DFT results

Within SevenNet-0 (machine-learned potential), orthorhombic NbIrCo2 [Amm2, #38] (-1% uniaxial strain parallel to [010]) is found to have a volume of 13.2 Å³/atom.